Calculated properties

Formula  System  Theory  Remark  Overall ΔE‡ (no ZPE correction) [eV]  Zero-point energy (ZPE) contribution to the activation barrier [eV]  pre-exp. factor (300 °C) [s⁻¹]
nitrogen in-diffusion at Ru(10-11)  N coverage 1.5 × 10¹⁴ cm⁻², on-surface → subsurface (to 2.15 Å depth), lowest-energy site for each  rev-vdW-DF2  this method missed its lab check  2.30  0.01  4.5e+12